DFT results

[r²SCAN] Sn3Ge5 [Cm], +3% biaxial strain in the (001) plane: lowest optical phonon at the zone centre (negative if imaginary) = 46.19 cm⁻¹
[GGA-PBEsol] Cs2PbMnBr6 [P-3m1]: lowest optical phonon at the zone centre (negative if imaginary) = 23.74 cm⁻¹
[HISS] ZnCrF6 [R-3], -1.2% uniaxial strain along [0001]: lowest optical phonon at the zone centre (negative if imaginary) = 86.45 cm⁻¹
[r²SCAN] Ir2Ni4In2BC [I4/mmm]: lowest optical phonon at the zone centre (negative if imaginary) = 54.67 cm⁻¹
[r²SCAN] K5AuO2Se [P4/mmm]: lowest optical phonon at the zone centre (negative if imaginary) = 59.48 cm⁻¹
[MACE-MPA-0 (machine-learned potential)] Ga4N2PAs [R3m], on the lattice of Al4N2PAs: lowest optical phonon at the zone centre (negative if imaginary) = 46.50 cm⁻¹
[HSE] Ba4SrAu2S7O [Cm], +3% biaxial strain in the (100) plane: lowest optical phonon at the zone centre (negative if imaginary) = 44.11 cm⁻¹
[r²SCAN] Hg2Zn2TeS3 [Cm]: lowest optical phonon at the zone centre (negative if imaginary) = 19.34 cm⁻¹